DFT results

Compound, Symmetry, Case, Functional, Remark, Result
isolated system of one neutral neon atom and one neutral nickel atom, -, "lowest electronic state found, relative to the separated-atom limit", scalar-relativistic Hartree-Fock, not checked against measurements, interaction energy (0.15 Å apart) 9543.7 eV; interaction energy (0.2 Å apart) 5416.9 eV; interaction energy (0.25 Å apart) 3402.3 eV; interaction energy (0.3 Å apart) 2301.8 eV; interaction energy (0.35 Å apart) 1554.7 eV; interaction energy (0.4 Å apart) 1063.4 eV
ionizing electron–Ni(CO)(PH3) collision producing Ni(PH3) + CO⁺ + 2e in the gas phase, -, -, PBE0-D3(BJ)//ωB97X-D3(BJ), not checked against measurements, thermochemical threshold energy at 0 K 16.22 eV
h-BN, "P6_3/mmc, hexagonal", substitutional Ag on the B site, r2SCAN+rVV10, the spin is unsure; this charge state isn't settled, "local moment on the Ag atom (charge 0, in its PAW sphere) 0.29 μB"
reaction CHF2CF2(g) + e⁻ → CHF2⁺(g) + CF2(g) + 2e⁻, -, "parent molecule: 1,1,2,2-tetrafluoroethyl radical", ωB97M-V//ωB97X-D3(BJ), not checked against measurements, thermochemical threshold energy at 0 K 10.85 eV
α-cristobalite SiO2(101) with 4.9 single silanols per nm², -, "reaction O-Si(SiCl3)Cl2* + NH3 → O-Si(SiCl3)Cl(NH2)* + HCl (co-reactant's ligand exchange; following O-H* + Si2Cl6 → O-Si(SiCl3)Cl2* + HCl; the grafted Si is bonded to one O of the surface; SiCl3 = trichlorosilyl), 1.63 nm² cell", RPBE//r2SCAN+rVV10, r2SCAN+rVV10 missed its lab check on barriers; the saddle covers only part of the step, "activation barrier (from the adsorbed state) 0.60 eV; transition-state energy (relative to the separated reactants) 0.29 eV; reverse barrier (from an intermediate) 0.46 eV; overall barrier (largest rise from any state to a later one, desorption included) 0.60 eV"
diamond cubic Si, "Fd-3m, cubic", "substitutional Zn complexed with substitutional Zn, charge 0, spin 1, about D3d symmetry, nucleus: Si with 4 Si at 2.36 Å, 2.36 Å from the atom with the most spin, mean of 6 alike", hybrid DFT (HSE06), the ground state is unsure; probably depends on the cell's size; the isotropic part lacks core polarization, principal ²⁹Si hyperfine value (smallest in size) -0.39 MHz; principal ²⁹Si hyperfine value (middle in size) 1.24 MHz; principal ²⁹Si hyperfine value (largest in size) 1.74 MHz
gaseous (SiMeCl2)2, -, "name: 1,1,2,2-tetrachloro-1,2-dimethyldisilane", PBE0-D3(BJ)//ωB97X-D3(BJ), this method's mean absolute error is over its lab check's limit, adiabatic electron affinity 0.66 eV
gaseous ZrCl2(OtBu), -, name: (tert-butoxo)dichlorozirconium, ωB97X-D3(BJ), -, Hirshfeld charge on the Zr atom 0.58 e; Hirshfeld charge on each Cl atom -0.24 e; Hirshfeld charge on the tert-butoxo ligand -0.11 e; Hirshfeld spin population on the Zr atom 0.95; Hirshfeld spin population on each Cl atom 0.01; Hirshfeld spin population on the tert-butoxo ligand 0.01
"amorphous mixed oxide of indium, gallium and zinc in the atomic proportions 1:3:2", -, "Ga atom (bonded to 4 O; 3.63 Å from the defect) at an O vacancy holding two H (charge 0; as two H on metals; the missing O was bonded to 1 Ga and 3 Zn; nearest metals Ga at 1.8 Å, Zn at 2.0 Å, Zn at 2.2 Å, Zn at 2.2 Å and Ga at 3.0 Å)", HSE06 on r2SCAN geometries, such values missed their lab check; a learned potential made the glass, quadrupole coupling C_Q of ⁷¹Ga -19.6 MHz
dissociative attachment process e + BH3(CO) → H⁻ + BH2(CO) in the gas phase, -, -, B2GP-PLYP-D3(BJ)//ωB97X-D3(BJ), not checked against measurements, thermochemical threshold energy at 0 K 2.71 eV
[FeF2(H2O)4] = [FeF2(OH)(H2O)3]⁻ + H⁺ in aqueous solution, -, -, PBE0-D3(BJ)/SMD//B3LYP-D4 with 12 explicit outer waters, the same calculation in ωB97M-V/SMD missed its lab check; the method's mean absolute error on like measurements is 2.2 log units, pKa at 25 °C 10.9
perovskite-type SrHfO3 in which calcium replaces 4 of the strontium atoms in 8 formula units, -, "one quasi-random cell, stress-free, space group Pm", r2SCAN+rVV10, not checked against measurements, mean bond length of Sr 2.608 Å; shortest bond of Sr 2.453 Å; effective coordination number of Sr 7.5; largest displacement of Sr from its ideal site 0.23 Å; mean bond length of Ca 2.498 Å; shortest bond of Ca 2.341 Å